HSE06 gives a neutral Zn-on-In antisite (site 1 of 3) in MgLa2Zn3In4 (P-4m2) (30-atom cell) a density of states within about 0.4 eV of the Fermi level of 0.295 states/eV per atom.

LDA gives Sc2N (R-3m) a density of states within about 0.2 eV of the Fermi level of 0.891 states/eV per atom.